DFT results

When LuVHg in Fmm2 (-3% biaxial strain in the (010) plane) is calculated with vdW-DF-cx, the largest single-site spin moment (m_max) is 2.636 μ_B.